antifluorite rubidium oxide by HSE06 hybrid DFT => theoretical energy gap 2.81 eV
InGaSb₂ in C222 by MS2 => theoretical energy gap 0.00 eV; vs experiment: Ga0.5In0.5Sb (alloy, F-43m): band gap 0.43 eV
Zn2HgSSe2 in I-4m2 by HSE06@PBE => theoretical energy gap 1.38 eV
CuAg3I4 in P-43m by DFT (PBE) => theoretical energy gap 1.09 eV